{"compound": "β-Si3N4(0001) functionalized with 6.0 NH2 and 6.0 NH per square nanometer", "system": "reaction N-H* + Pt(MeCp)Me3 → N-Pt(MeCp)Me2* + CH4 (first ligand exchange), simulation cell of area 1.50 nm²", "method": "r²SCAN+rVV10", "length of the new Pt-N bond in the product [Å]": 2.05}